Compound	Symmetry	System	Functional	E$_{rel}$ (reference: Imm2 ordering, 33% unlike pairs) [meV per atom]
TaNbP$_{2}$	Imm2	Imm2 ordered phase, 50% dissimilar pairs	DFT (r2SCAN)	-0.609